{"compound": "Mg2ScSn3", "space_group": "Cmmm", "system": "(010) surface, 7.1 Å film", "method": "HSE", "remark": "doubtful: it includes the strain energy of another functional's geometry", "surface energy per unit area [J/m^2]": 0.45}